{"formula": "CO2", "sg": "P4_2/mnm, tetragonal", "case": "at 2 GPa", "measured": "CO2 (dry ice, Pa-3) at ambient pressure: density 1560 kg/m³", "xc": "HSE06+D3", "unit cell dimension a [Å]": 4.090, "c-axis lattice parameter [Å]": 4.609, "theoretical density [g cm⁻³]": 1.895, "nearest-neighbor distance averaged over all atoms [Å]": 1.161, "shortest C–X distance (X in the first shell) [Å]": 1.161, "longest C–X distance (X = first-shell neighbor) [Å]": 1.161}
{"formula": "VFeIr2", "sg": "Pmmm, orthorhombic", "xc": "PBEsol", "computed bandgap [eV]": 0.00}
{"formula": "Sc3AuGa3Ge2", "sg": "P-62m", "case": "on the lattice of Sc3NiGa3Ge2", "xc": "PBEsol", "N(E) within ~0.2 eV of EF [states/eV per atom]": 0.538}
{"formula": "Cd5ZnS3Se3", "sg": "P3m1, trigonal", "xc": "HSE06@PBE", "computed minimum direct band gap [eV]": 1.521}
{"formula": "MgHg2Zn2S5", "sg": "C2221", "xc": "r²SCAN", "volume [Å3/atom]": 22.6}
{"formula": "La2AsTe", "sg": "Cmme, orthorhombic", "xc": "HSE06", "computed bandgap [eV]": 0.00}
{"formula": "TiNbSb", "sg": "I4mm, tetragonal", "xc": "r²SCAN", "elastic stiffness constant C13 [GPa]": 87.68, "elastic stiffness constant C33 [GPa]": 312.8, "elastic stiffness constant C44 [GPa]": 79.58, "Voigt-Reuss-Hill Poisson ratio ν_VRH": 0.263, "longitudinal sound speed in the polycrystalline material [km/s]": 5.718, "transverse acoustic velocity vT in polycrystalline form [km/s]": 3.245}
{"formula": "Ca2ZnNSb", "sg": "P21/m", "case": "-1% biaxial strain in the (100) plane", "xc": "r²SCAN", "volume [Å3/atom]": 21.6}
{"formula": "Sc5PSe4", "sg": "I4/m, tetragonal", "case": "-0.8% uniaxial strain parallel to [100]", "xc": "PBEsol", "volume [Å3/atom]": 19.4}
{"formula": "C28H26Si2", "sg": "P-1, triclinic", "xc": "PBEsol+D3(BJ)", "remark": "doubtful", "reciprocal of the direction-averaged inverse hole effective mass [m_e]": 4.780}
{"formula": "RhCu3Al3", "sg": "R3m, rhombohedral", "xc": "MACE-MPA-0 (machine-learned potential)", "elastic stiffness constant C44 [GPa]": 48.50, "Voigt-Reuss-Hill Poisson ratio ν_VRH": 0.320, "longitudinal sound speed in the polycrystalline material [km/s]": 5.303, "transverse acoustic velocity vT in polycrystalline form [km/s]": 2.728, "θD from elastic constants [K]": 379.2}
{"formula": "Na2InBiI6", "sg": "R3", "xc": "HSE06", "remark": "doubtful: the k-points may have missed a band edge, or a crossing of bands", "me* [m_e]": 0.60}